DFT results

formula; symmetry; case; experiment; functional; remark; result
tetragonal Ir12FeCo2; I4/m, No. 87; -; -; MS0; -; "N(E) within ~0.4 eV of EF 0.843 states/eV per atom; spin polarisation near the Fermi level 5.11 %; largest single-site spin moment (m_max) 3.059 μ_B"
orthorhombic Pb4TiRuO8; Cmmm, No. 65; -; -; r2SCAN-L; -; "N(E) within ~0.4 eV of EF 0.226 states/eV per atom; spin polarisation near the Fermi level -95.16 %; largest single-site spin moment (m_max) 1.349 μ_B"
orthorhombic YMnC2; Cmcm, No. 63; udud magnetic order; -; HSE06; -; "N(E) within ~0.4 eV of EF 0.193 states/eV per atom; largest single-site spin moment (m_max) 2.242 μ_B"
orthorhombic Ta6W5Mo; Immm, No. 71; -; -; SOGGA11; -; N(E) within ~0.4 eV of EF 0.792 states/eV per atom
Cu4Zn2SiGeO4Te4; Amm2; -; -; PBEsol; -; N(E) within ~0.4 eV of EF 0.232 states/eV per atom
orthorhombic Hf4CoNi3Si4; Pmm2, No. 25; -; -; vdW-DF2; -; N(E) within ~0.4 eV of EF 0.522 states/eV per atom
tetragonal Ba4CuAgAu2O8; I4/mmm, No. 139; under 10 GPa; -; r2SCAN; doubtful: the average over energy may be far from the value at the Fermi level itself, and can even change the other way; N(E) within ~0.4 eV of EF 0.503 states/eV per atom
C10H8Cl2AgI2N2; P-1; -; -; rVV10; -; N(E) within ~0.4 eV of EF 0.113 states/eV per atom
CoPt2Pd5; I4/mmm; no spin; -; r2SCAN; -; N(E) within ~0.4 eV of EF 1.785 states/eV per atom
trigonal CrCo3Sb4; P-3m1, No. 164; spin-parallel state; -; WC; -; "N(E) within ~0.4 eV of EF 0.675 states/eV per atom; spin polarisation near the Fermi level 3.26 %; largest single-site spin moment (m_max) 2.739 μ_B"
monoclinic Ti4Co2LiIn4; P2/m, No. 10; -; -; r2SCAN; -; N(E) within ~0.4 eV of EF 0.639 states/eV per atom
orthorhombic Sc7Ni2Te2; Imm2, No. 44; uniaxially strained by -3% along [100]; -; PBEsol; -; "N(E) within ~0.4 eV of EF 0.910 states/eV per atom; energy relative to the unstrained structure 6.179 meV per atom; stress along the uniaxial loading direction (positive for tension) -3.244 GPa"
Mn5Pt; Cmmm; -; -; LDA (VWN); -; "N(E) within ~0.4 eV of EF 1.110 states/eV per atom; largest single-site spin moment (m_max) 2.206 μ_B"
tetragonal Ta3Ge; I-4, No. 82; +1.5% biaxial strain parallel to (001); -; BEEF-vdW; -; N(E) within ~0.4 eV of EF 0.661 states/eV per atom
tetragonal SnC9Si2; P-4m2, No. 115; -; -; AM05; -; N(E) within ~0.4 eV of EF 0.069 states/eV per atom
monoclinic ReWS2Se2; Pm, No. 6; -; -; r2SCAN+D3(BJ); -; N(E) within ~0.4 eV of EF 0.156 states/eV per atom
orthorhombic IrCo3Ni; Imm2, No. 44; -; -; HSE06; -; "N(E) within ~0.4 eV of EF 0.410 states/eV per atom; largest single-site spin moment (m_max) 2.154 μ_B"
cubic Pd3Mg7; Im-3m, No. 229; -; -; r2SCAN; doubtful; N(E) within ~0.4 eV of EF 0.345 states/eV per atom
trigonal VSnPt2S8; P3m1, No. 156; -; -; r2SCAN+D3(BJ); -; "N(E) within ~0.4 eV of EF 0.264 states/eV per atom; spin polarisation near the Fermi level 69.35 %; largest single-site spin moment (m_max) 1.394 μ_B"
Y8Te3; R-3m; at 8 GPa; -; r2SCAN; -; N(E) within ~0.4 eV of EF 0.942 states/eV per atom
TiW3Co8; P3m1; -; -; vdW-DF; -; "N(E) within ~0.4 eV of EF 1.482 states/eV per atom; spin polarisation near the Fermi level -0.33 %; largest single-site spin moment (m_max) 0.031 μ_B"
La3Rh2ZnGa2; Amm2; -; -; optB88-vdW; -; N(E) within ~0.4 eV of EF 0.761 states/eV per atom
orthorhombic Pt5Cu7; Cmmm, No. 65; -; -; optB88-vdW; -; N(E) within ~0.4 eV of EF 0.609 states/eV per atom
Y3Pd2Sn7; R-3m; -; -; BLYP; -; N(E) within ~0.4 eV of EF 0.606 states/eV per atom
orthorhombic La3Rh4Ge4; Immm, No. 71; -; -; AM05; -; N(E) within ~0.4 eV of EF 0.579 states/eV per atom
cubic TiV15; Pm-3m, No. 221; at the lattice parameters of TiNb15; -; r2SCAN; doubtful; "N(E) within ~0.4 eV of EF 1.331 states/eV per atom; spin polarisation near the Fermi level 12.17 %; largest single-site spin moment (m_max) 2.363 μ_B"
monoclinic Hg8Cd2SeS5Te4; Cm, No. 8; at the lattice parameters of Pb8Cd2SeS5Te4; -; PBEsol; -; N(E) within ~0.4 eV of EF 0.250 states/eV per atom
monoclinic Ta8Nb3; C2/m, No. 12; -; -; WC; -; N(E) within ~0.4 eV of EF 1.365 states/eV per atom
MnPd2; Pnma; -; ordered moment 4 μB (orthorhombic, powder, for Mn, sample with 32 at% Mn, neutron diffraction); LDA; -; "N(E) within ~0.4 eV of EF 0.559 states/eV per atom; largest single-site spin moment (m_max) 3.834 μ_B"
trigonal Sn4S4SeTe3; P3m1, No. 156; (0001) in-plane biaxial strain of +2%, no out-of-plane cell relaxation; -; r2SCAN+D3(BJ); -; "N(E) within ~0.4 eV of EF 0.213 states/eV per atom; energy relative to the unstrained structure 7.358 meV per atom; mean in-plane stress σ∥ (positive = tensile) 2.192 GPa"
Ni2AgCuIn8; P422; -; -; r2SCAN; -; N(E) within ~0.4 eV of EF 0.424 states/eV per atom
orthorhombic La8IrRuZn6; Cmmm, No. 65; under 2 GPa; -; PBEsol; -; N(E) within ~0.4 eV of EF 0.771 states/eV per atom